First-principles data

MgZr2 (Cmcm)
functional: DFT-r2SCAN
Zr 4d PDOS per atom integrated over occupied states: 3.3
Zr 4d-band center vs. EF (occupied states): -1.34 eV

CuTiS2 (R3m)
functional: DFT-r2SCAN
Cu 3d PDOS per atom integrated over occupied states: 9.7
Cu 3d-band center vs. EF (occupied states): -2.82 eV
Ti 3d PDOS per atom integrated over occupied states: 2.8
Ti 3d-band center vs. EF (occupied states): -2.81 eV
S 3p PDOS per atom integrated over occupied states: 4.7
S 3p-band center vs. EF (occupied states): -4.55 eV

Sc-Pd-Pt-Zn compound Sc4PdPt2Zn (R-3m)
functional: DFT-r2SCAN
Sc 3d PDOS per atom integrated over occupied states: 1.9
Sc 3d-band center vs. EF (occupied states): -2.56 eV
Pd 4d PDOS per atom integrated over occupied states: 9.3
Pd 4d-band center vs. EF (occupied states): -3.66 eV
Pt 5d PDOS per atom integrated over occupied states: 9.0
Pt 5d-band center vs. EF (occupied states): -3.89 eV

CrP2O7 (C2/c)
functional: r2SCAN+U
Cr 3d PDOS per atom integrated over occupied states: 3.9
Cr 3d-band center vs. VBM (occupied states): -3.16 eV
P 3p PDOS per atom integrated over occupied states: 1.1
P 3p-band center vs. VBM (occupied states): -5.73 eV
O 2p PDOS per atom integrated over occupied states: 4.9
O 2p-band center vs. VBM (occupied states): -3.35 eV